* gas-phase reaction MoO2F2 + H2O2 → MoO2(OOH)F + HF: ωB97X-D3(BJ) activation entropy at 298 K and 1 bar (from separated reactants, singlet path) -169.3 J/(mol K), zero-point contribution to the activation enthalpy (from separated reactants, singlet path) -2.3 kJ/mol
* gas-phase protolysis Pt(CH3)CpCl2 + HCl → PtCpCl3 + CH4: ωB97X-D3(BJ) activation entropy at 298 K and 1 bar (from separated reactants, singlet path) -127.2 J/(mol K), zero-point contribution to the activation enthalpy (from separated reactants, singlet path) 7.2 kJ/mol
* gas-phase reaction B(CH3)3 + CH3OH → B(CH3)2(OCH3) + CH4: ωB97X-D3(BJ) activation entropy at 298 K and 1 bar (from separated reactants, singlet path) -179.7 J/(mol K), zero-point contribution to the activation enthalpy (from separated reactants, singlet path) 2.5 kJ/mol
* gas-phase reaction Rh(OH)2Cl + H2O → Rh(OH)3 + HCl: ωB97X-D3(BJ) activation entropy at 298 K and 1 bar (from separated reactants, singlet path) -147.5 J/(mol K), zero-point contribution to the activation enthalpy (from separated reactants, singlet path) -5.2 kJ/mol
* gas-phase reaction Si(CH3)2(OH)2 + H2O → Si(CH3)(OH)3 + CH4: ωB97X-D3(BJ) activation entropy at 298 K and 1 bar (from separated reactants, singlet path) -172.1 J/(mol K), zero-point contribution to the activation enthalpy (from separated reactants, singlet path) 4.5 kJ/mol
* gas-phase reaction BF(CH3)2 + HF → BF2CH3 + CH4: ωB97X-D3(BJ) activation entropy at 298 K and 1 bar (from separated reactants, singlet path) -143.5 J/(mol K), zero-point contribution to the activation enthalpy (from separated reactants, singlet path) 1.5 kJ/mol
* gas-phase oxidative addition Rh(C2H4)2(acac) + PH3 → RhH(C2H4)2(acac)(PH2), acac: acetylacetonate: ωB97X-D3(BJ) activation entropy at 298 K and 1 bar (from separated reactants, singlet path) -154.1 J/(mol K), zero-point contribution to the activation enthalpy (from separated reactants, singlet path) 4.4 kJ/mol
* gas-phase abstraction Al(CH3CH(CH3)O)(CH3)2 + Cl → Al(CH3CH(CH3)O)(CH2)(CH3) + HCl: ωB97X-D3(BJ) activation entropy at 298 K and 1 bar (from separated reactants, doublet path) -135.0 J/(mol K), zero-point contribution to the activation enthalpy (from separated reactants, doublet path) -13.6 kJ/mol